DFT results

When MoF5* → MoF4* + F* on Mo(110) precovered with 10.7 O/nm² (A = 1.12 nm²) is calculated with rev-vdW-DF2 (remark: the layer has a lower arrangement that the search missed; the barrier may be too high, as the path starts above the reactants' lowest state; the layer rearranges into a higher form than its reference, and a lower one may exist), the Mo-F distance in the transition state (breaking bond) is 2.66 Å, the magnitude of the transition state's imaginary frequency (rigid slab) is 84 cm-1, the net Bader charge on the adsorbate in the transition state is -1.18 e and the zero-point correction to the forward barrier is -0.01 eV.